Compound & Theory & Remark & Formation energy ΔEf with respect to gaseous CH4 and H2 [eV] \\
\hline
CCCHCHCHCC on Ru(10-15) & r2SCAN+rVV10//rev-vdW-DF2 & the same calculation in rev-vdW-DF2 missed its lab check & 7.56 \\